crystal, space group, system, method, energy relative to the unstrained cell [meV/atom], "mean in-plane stress, positive in tension [GPa]"
MgAu5Ag2, I4/mmm, +0.75% biaxial strain in the (100) plane, PET-OMAD-S (machine-learned potential), 0.728, 0.916
orthorhombic HfSe10Zr, "Amm2, no. 38", "(001) biaxial strain, ε_∥ = -3.6%, ε_⊥ = 0", optPBE-vdW, 28.04, -4.848